First-principles data

crystal, symmetry, system, method, remark, result, experiment
rhombohedral ordered Ge₁.₅Si₁.₅N₄, R3, "uniaxially strained by +3% along [0001], zero transverse strain", r²SCAN, -, mean electron mass 0.32 m_e, -
orthorhombic Fe₅MnNi₆, Immm, -, SevenNet-l3i5 (machine-learned potential), -, shear modulus (Hill average) 71.93 GPa; Young's modulus (Hill average) 193.8 GPa; Poisson's ratio (Hill average) 0.347; longitudinal speed of sound in a polycrystal 6.027 km/s; transverse speed of sound in a polycrystal 2.918 km/s; elastic Debye temperature 435.9 K, -
monoclinic BaSBr, C2/m, -, HSE06, -, density 3.914 g/cm³; mean distance to the nearest neighbour 2.806 Å; lattice constant a 7.447 Å; lattice constant b 7.028 Å; lattice constant c 8.124 Å; β of the conventional cell 95.70 °, -
monoclinic PdGeS₄, P2/m, -, MS1, -, mean electron mass 0.39 m_e, -
orthorhombic Mn₃CuAl₄, Pmmm, (001)-plane biaxial strain: +2.4%, BLYP, -, net moment 0.7 μB/atom, -
monoclinic C₆H₈As₂, P2₁/c, under an applied pressure of 4 GPa, r²SCAN, -, calculated smallest direct gap 1.021 eV, -
Ca4Mg4Si3Ge, I4mm, -, HSE06, -, calculated band gap 0.5 eV, -
NbCo2Pb, Fm-3m, -, LDA, -, density of states within about 0.2 eV of the Fermi level 1.259 states/eV per atom; mean Fermi velocity 1.599 10⁵ m/s; spin polarisation near the Fermi level -56.54 %; largest spin moment on one atom 0.628 μB, -
monoclinic RbCaVI₂Cl₄, C2, opposite spins on successive (010) layers, HSE06, -, net moment 0.0 μB/atom, -
trigonal LaYZn₂Ga₂, P3̄m1, -, LDA, -, density of states within about 0.2 eV of the Fermi level 0.530 states/eV per atom, -
CuCdAlSe3, Cm, -, revTPSS, doubtful: it includes the strain energy of another functional's geometry, energy of formation -0.5 eV/atom, -
CrB-type MnB, -, "ε_biax = +1.6% in the (010) plane, all other strains zero", vdW-DF2, -, density of states within about 0.2 eV of the Fermi level 0.696 states/eV per atom; mean Fermi velocity 2.418 10⁵ m/s; spin polarisation near the Fermi level 20.76 %; largest spin moment on one atom 1.661 μB, -
cubic LiPd₂, Fd3̄m, -, PBEsol+DMFT, -, largest lasting moment of a d shell in the paramagnet 0.048 μB; largest instantaneous moment of a d shell 0.662 μB; mass enhancement of the quasiparticles 1.094, -
SnSe, -, "2D sheet, isotropic in-plane strain of +3%", LDA, -, electron affinity 3.9 eV, -
Heusler VCo₂Sn, -, -, LDA, -, net moment 0.6 μB/atom, saturation moment per atom 0.302 μB (L2_1 Heusler)
tetragonal ordered Cs₁.₅Rb₀.₅Se, P4̄m2, -, B3PW91, -, calculated band gap 3.0 eV, -